{"formula": "wurtzite ZnO", "case": "neutral interstitial oxygen (O_{i}), supercell size: 36 atoms, chemical potential limit: O-rich", "xc": "DFT-PBE", "E_form [eV]": 1.81}
{"formula": "monoclinic tantalum niobium arsenide TaNbAs4", "sg": "Cm", "case": "(010) facet, 8.4 Å thick", "xc": "DFT (r2SCAN)", "surface formation energy [J/m²]": 1.71}